Calculated properties

HSE06 on r2SCAN+rVV10 geometries predicts that layered hexagonal (held flat) Al0.75Sc0.25N with compensating vacancies on 4.17% of the cation sites and compensating vacancies on 4.17% of the N sites (zero external stress, random alloy modelled by one Al34Sc12N46 SQS) (remark: not checked against measurements) has an energy relative to the wurtzite phase of 68.5 meV per formula unit.

r2SCAN gives a Ga atom (neighbours O at 1.85, 1.85, 1.86 and 1.92 Å; nearest metal Zn at 3.03 Å; 2.94 Å from the defect) at interstitial H (charge 0; as H on metal; nearest metals Zn at 1.7 Å, Zn at 2.8 Å, Ga at 2.9 Å, In at 3.2 Å and In at 3.3 Å) in amorphous multicomponent oxide with In, Ga and Zn cations in a mole ratio of 2:1:2 (remark: a learned potential made the glass; the structure isn't a minimum in HSE06; this form is never the stable one in HSE06) a net s spin on the atom (in its PAW sphere) of -0.001 electrons, a net p spin on the atom (in its PAW sphere) of -0.002 electrons and a net d spin on the atom (in its PAW sphere) of 0.000 electrons.

r2SCAN on r2SCAN+rVV10 geometries gives a Cl atom (bonded to Al) of intact adsorbed AlMeCl2 on adsorbate-free Rh (111) facet (adsorbed at a surface density of 1.01 × 10¹⁴ per cm²) a Bader charge of Cl (ground state) of -0.80 e, a Bader charge of Cl (with the core hole, counting its charge) of -0.04 e and an adsorbate's gain of Bader electrons with the core hole (which overstates the charge transfer) of 0.52.

r2SCAN+rVV10 predicts that a vacuum-separated HfO2 (100) slab containing 8 cation planes and constructed from the antipolar orthorhombic structure (space group Pbca) (indexing cell: 10.0 × 5.2 × 5.0 Å, adsorbates: none) (remark: not checked against measurements; the k-mesh can miss a band edge) has an electron affinity (from the bulk band edge, mean of both faces) of 3.05 eV.

transition-state theory on rev-vdW-DF2//r2SCAN+rVV10 predicts that the reaction N-H* + Hf(NMe2)4 → N-Hf(NMe2)3* + HNMe2 (Hf(NMe2)4 = tetrakis(dimethylamido)hafnium) at a full inhibitor layer of CF3COOH (bound by CF3COOH + NH2* → C2O2F3* + NH3; 3.4 per nm²), less one molecule per cell, on amorphous Si3N4 with 4.3 NH2 and 4.3 NH per nm² (1.16 nm² cell, gas at 10 Pa) (remark: not checked against measurements; its edge-sharing tetrahedra may be unusually reactive; one patch of a glass that a learned potential made; the slab has a lower form; with estimated vibrations) has a Arrhenius activation energy of the reaction from the adsorbed state (250 °C) of 0.82 eV, a log10 of the rate constant of the reaction from the adsorbed state in s⁻¹ (250 °C) of 1.5, a log10 of the reverse rate constant in s⁻¹ (250 °C) of 12.4 and a log10 of the reaction probability per collision (250 °C) of -12.3.

r2SCAN+rVV10 gives a 5-atom Ni cluster on bare TiN(111), ending in Ti (lowest form found, unreacted with the surface) (remark: this method missed its lab check; the program warned about an electronic state; the slab's magnetism may be an artefact) a binding energy per atom against isolated adatoms (positive if bound) of 0.31 eV and an energy to detach one atom as an isolated adatom of 0.55 eV.

PBEsol on rescaled r2SCAN geometries gives a free-standing 0.39 nm thick (001) film of MoSi2 (space group I4/mmm) (3 atomic layers, both faces Si-terminated and cut 1.29 Å above the next Mo layer) (remark: the relaxation wasn't fully converged; functionals differ widely on its moments) a density of states at the Fermi level of 1.33 states/(eV atom).

r2SCAN predicts that Ni interstitial in carbon-doped oxide (SiCOH) with CH3:Si = 2:3 (charge state -1, averaged over the lowest-energy site in each cell) (remark: the glass is a bond-switching model) has a Bader charge of Ni of 0.20 e and a net spin moment of 1 μB.